Computed values

Au4AgGa in Cmmm, orthorhombic / DFT-r2SCAN / bulk modulus: 131 GPa